Simulation summary

## Au3Cu7 [C2/m], +1.2% uniaxial strain parallel to [100]
r²SCAN+SOC results
near-Fermi-level density of states (DOS, window half-width ≈ 0.2 eV): 0.278 states/eV per atom

## MoSe2 [C2/m], on the lattice of MoTe2
SCAN results
near-Fermi-level density of states (DOS, window half-width ≈ 0.2 eV): 0.402 states/eV per atom